Simulation summary

Within LAK on r2SCAN geometries, an In atom (bonded to 6 O; 2.68 Å from the defect) at interstitial H (charge -1; as a hydroxyl; nearest metals Ga at 2.5 Å, Ga at 2.7 Å, In at 2.7 Å, Zn at 2.7 Å and Ga at 2.8 Å) in amorphous InGaZnO4 (remark: such values missed their lab check, which had only other elements; a learned potential made the glass; it may ionize in a larger cell; metals trap two of the electrons, and in HSE06 such forms are almost never as stable as charge +1; includes a lasting rearrangement of the glass) is found to have a quadrupole coupling constant C_Q of ¹¹⁵In of 140 MHz.